Computed values

hybrid DFT (HSE06) gives half-Heusler YNiBi a theoretical lowest direct bandgap of 1.19 eV.
r2SCAN+rVV10 gives CsRb2BN2 (P63/mmc) a magnetization M of 0.00 μB per atom.
r2SCAN+rVV10 predicts that the (0001) surface of TaAsS2 (R-3m) has an E_surf of 0.18 J/m².
DFT (r2SCAN) gives the (001) surface of Gd2Ni2AlC (Immm) a r2SCAN energy of CH4 fragments coadsorbed on neighboring sites of -0.62 eV and an adsorption energy of intact CH4 (r²SCAN) of -0.16 eV.
r2SCAN+rVV10 gives Zn2GaSe3I (P1) a formation energy of -0.73 eV atom⁻¹.
VASP (LAK) predicts that AlInAs2 on GaInAs2 at +0.5% strain, cation first (remark: positive if it keeps its carrier in the second material) has a valence band offset of 0.231 eV and an offset between the conduction band minima of 0.647 eV.
DFT (r2SCAN) predicts that ScPt3Ge (P4mm) has a mass per unit volume of 12.87 g/cm³, a ΔE vs. competing phases of 74 meV/atom, an atomisation energy per atom of 5.87 eV atom⁻¹ and a Fermi-level density of states of 0.36 per eV per atom.
DFT (r2SCAN) gives BaScF5 (C2/c) a mass per unit volume of 4.83 g/cm³, a ΔE vs. competing phases of 32 meV/atom and an atomisation energy per atom of 5.74 eV atom⁻¹.